Calculated properties

SevenNet-l3i5 (machine-learned potential) run on Cu3Au-type Ir3Nb finished: lowest optical phonon at the zone centre (negative if imaginary) = 101.2 cm⁻¹
AM05 run on AlN in F-43m, shear strain of +2.4% between the [001] and [110] directions finished: lowest optical phonon at the zone centre (negative if imaginary) = 643.1 cm⁻¹
PET-OMAD-S (machine-learned potential) run on Nb2Ru2CN in Imm2 finished: lowest optical phonon at the zone centre (negative if imaginary) = 58.38 cm⁻¹
PBEsol run on Sn2PtCdO6 in Cmmm, uniaxial strain ∥ [001]: -0.75% finished: lowest optical phonon at the zone centre (negative if imaginary) = 59.58 cm⁻¹
PBEsol run on YZrInGa in F-43m finished: lowest optical phonon at the zone centre (negative if imaginary) = 127.2 cm⁻¹
PBEsol run on Cu5Ti in Cmmm finished: lowest optical phonon at the zone centre (negative if imaginary) = 144.9 cm⁻¹
MACE-MPA-0 (machine-learned potential) run on Mg3TaN3 in Cmcm, -2% biaxial strain in the (100) plane finished: lowest optical phonon at the zone centre (negative if imaginary) = 37.31 cm⁻¹
PBEsol run on Mo3TiN4 in P-3m1 finished: lowest optical phonon at the zone centre (negative if imaginary) = 136.6 cm⁻¹, resistivity from phonons at 300 K (in the basal plane) = 20.57 μΩ cm, resistivity from phonons at 300 K (along c) = 51.08 μΩ cm, electron-phonon coupling constant λ = 0.707, electrons' mean free path at 300 K = 3.797 nm